HSE06 predicts that a neutral copper-on-zirconium antisite defect (site 2 of 2) in ZrCuGa [Imm2] (periodic cell with 24 atoms) has a density of states within about 0.4 eV of the Fermi level of 0.469 states/eV per atom.
LDA gives Pd₅Au₂Cu [I4/mmm] a density of states within about 0.4 eV of the Fermi level of 1.124 states/eV per atom.
PBEsol predicts that nitrogen incorporated on the carbon sublattice (site 7 of 8) in TaSi₇C₈ [R3m] (dopant: N, 3.12%) has a density of states within about 0.4 eV of the Fermi level of 0.135 states/eV per atom.
HSE06 gives TaSe₄ [C2/c] a density of states within about 0.4 eV of the Fermi level of 0.208 states/eV per atom.
PBEsol gives nitrogen incorporated on the oxygen sublattice in cubic perovskite strontium ferrate(IV) [Pm-3m] (1 in every 24 substituted) a density of states within about 0.4 eV of the Fermi level of 0.295 states/eV per atom, a spin polarisation near the Fermi level of -11.85 %, a net spin moment of the cell of 26.73 μB and a largest spin moment on one atom of 2.702 μB.
BEEF-vdW predicts that TiWRu₆Al₄ [Pmmm] has a density of states within about 0.4 eV of the Fermi level of 0.495 states/eV per atom.
LDA gives Sn₇Ge₆Si₃ [P3m1] a density of states within about 0.4 eV of the Fermi level of 0.155 states/eV per atom.
HSE06 gives silver incorporated on the platinum sublattice (next to 11 Pt and 1 Rh) in RhPt₈ [I4/mmm] (1 in every 24 substituted) (remark: doubtful: the average over energy may be far from the value at the Fermi level itself, and can even change the other way) a density of states within about 0.4 eV of the Fermi level of 1.136 states/eV per atom.
r²SCAN+rVV10 gives nickel incorporated on the rhodium sublattice in Mg₄IrRhSn₂ [P-6m2] (1 in every 4 substituted) a density of states within about 0.4 eV of the Fermi level of 0.314 states/eV per atom.
HISS predicts that antimony incorporated on the tellurium sublattice (site 3 of 3) in HfSnS₂Te₂ [Cm] (1 in every 12 substituted) (remark: doubtful: the average over energy may be far from the value at the Fermi level itself, and can even change the other way) has a density of states within about 0.4 eV of the Fermi level of 0.146 states/eV per atom.
r2SCAN predicts that MnRh₂Pd₆ [C2/m] (remark: not the ground state) has a density of states within about 0.4 eV of the Fermi level of 1.170 states/eV per atom, a spin polarisation near the Fermi level of -2.76 % and a largest spin moment on one atom of 4.166 μB.
r²SCAN+SOC predicts that ζ-Cu₁₀Sn₃ [P6₃/m] has a density of states within about 0.4 eV of the Fermi level of 0.215 states/eV per atom.